{"compound": "step in which adsorbed CH3CH and adsorbed O react to give adsorbed CH3C and adsorbed OH on Rh(100)", "method": "r²SCAN+rVV10//rev-vdW-DF2", "remark": "not checked against measurements", "ΔEr (each adsorbed species calculated separately) [eV]": -0.83}
{"compound": "the reaction HI* → H* + I* on Mo/Si-terminated tetragonal MoSi2(110)", "method": "RPBE//rev-vdW-DF2", "remark": "not checked against measurements", "ΔEr (each adsorbed species calculated separately) [eV]": -1.14}